W<sub>2</sub>Fe [I4/mcm, no. 140] | r2SCAN meta-GGA | volume per atom 14.1 Å³ per atom